DFT results

Calculations on Sc₄Sb₂AsTe (P2/m, monoclinic) with r2SCAN meta-GGA (remark: metallic, and in good metals electrons carry most of the heat) yield a K/G of 1.59, a longitudinal acoustic velocity of 5.05 km/s, a sound velocity v_T (shear mode) of 2.95 km/s, a mean sound speed of 3.28 km/s, a Debye temp. of 337 K and a minimum lattice thermal conductivity κ_min of 0.73 W m⁻¹ K⁻¹.

Calculations on Ga₂SiF₆ (Fm3̄m, cubic) with r2SCAN shifted to the HSE06 gap yield a n_∞ of 1.66, an optical dielectric constant of 2.75, a refractive index n (λ = 589 nm) of 1.69, a V-number of 29, a lowest photon energy with direct absorption coefficient α_dir ≥ 1 μm⁻¹ of 5.46 eV and a calculated energy difference ΔE (absorption onset minus band gap) of 0.00 eV.